Calculated properties

Calculations on monoclinic TlAuI3 (C2/m, no. 12) with r2SCAN+rVV10 yield a mean Bader charge (Tl) of 0.65 e, a mean Bader charge (Au) of 0.05 e and a mean Bader charge (I) of -0.24 e.
With r2SCAN+U+rVV10, we obtain for triclinic C14H30CoN2O16 (P-1, no. 2) a mean Bader charge (N) of -1.13 e, a mean Bader charge (H) of 0.44 e, a mean Bader charge (Co) of 1.47 e, a mean Bader charge (C) of 0.57 e and a mean Bader charge (O) of -1.26 e.